{"compound": "intermetallic Pt2AgSn4", "space_group": "R-3m, No. 166", "method": "DFT-r2SCAN", "density of states within about 0.4 eV of the Fermi energy [states/eV per atom]": 0.339}
{"compound": "V4In2CN", "space_group": "P-3m1", "system": "O substituting for C, 1 in 4", "method": "DFT-HSE06", "density of states within about 0.4 eV of the Fermi energy [states/eV per atom]": 0.390}
{"compound": "strontium rhodium antimonide (Sr2Rh5Sb4)", "space_group": "Fmmm, No. 69", "system": "Ge atom occupying a Sb lattice site (GeSb), site fraction 1/12", "method": "DFT-PBEsol", "density of states within about 0.4 eV of the Fermi energy [states/eV per atom]": 0.523}
{"compound": "intermetallic ScHfIr2", "space_group": "P4/mmm, No. 123", "method": "optB86b-vdW", "remark": "doubtful", "density of states within about 0.4 eV of the Fermi energy [states/eV per atom]": 0.525}
{"compound": "Ni2As", "space_group": "Fm-3m", "system": "Ga substituting for As, 6.25% Ga", "method": "DFT-HSE06", "density of states within about 0.4 eV of the Fermi energy [states/eV per atom]": 0.612}
{"compound": "hafnium zirconium copper silicide (HfZrCuSi4)", "space_group": "Cmcm, No. 63", "method": "DFT-HSE06", "density of states within about 0.4 eV of the Fermi energy [states/eV per atom]": 0.209}
{"compound": "neptunium sulfide (NpS2)", "space_group": "P4/nmm, No. 129", "system": "Sb atom occupying a S lattice site (SbS) (5-fold site), 12.5% Sb doping", "method": "DFT (LDA)", "density of states within about 0.4 eV of the Fermi energy [states/eV per atom]": 2.135, "spin polarization near EF [%]": 82.88, "total spin magnetic moment of the cell [μB]": 11.98, "maximum atom-resolved spin moment [μB]": 3.278}
{"compound": "Ba3MnN3", "space_group": "P63/m", "method": "r²SCAN+rVV10", "density of states within about 0.4 eV of the Fermi energy [states/eV per atom]": 0.394, "spin polarization near EF [%]": 56.19, "maximum atom-resolved spin moment [μB]": 1.213}
{"compound": "intermetallic Y3Al2", "space_group": "P4/mbm, No. 127", "system": "neutral H interstitial (H_i), periodic cell with 30 atoms", "method": "vdW-DF2", "density of states within about 0.4 eV of the Fermi energy [states/eV per atom]": 1.191}
{"compound": "strontium palladium telluride (SrPdTe)", "space_group": "P-6m2, No. 187", "system": "neutral Te monovacancy (VTe) (site 2 of 2), periodic cell with 36 atoms", "method": "DFT-PBEsol", "density of states within about 0.4 eV of the Fermi energy [states/eV per atom]": 0.178}
{"compound": "intermetallic La2AuZn4Al3", "space_group": "P-4m2, No. 115", "system": "Sn atom occupying an Al lattice site (SnAl) (5-fold site), site fraction 1/12", "method": "DFT-PBEsol", "density of states within about 0.4 eV of the Fermi energy [states/eV per atom]": 0.465}
{"compound": "scandium uranium copper silicide (ScU3Cu8Si8)", "space_group": "I4mm, No. 107", "method": "DFT-PBEsol", "density of states within about 0.4 eV of the Fermi energy [states/eV per atom]": 1.097, "spin polarization near EF [%]": 64.57, "maximum atom-resolved spin moment [μB]": 1.833, "ΔH_mix relative to UCu2Si2 (P4/nmm) and ScCu2Si2 (P4/nmm) [meV/atom]": 6.630}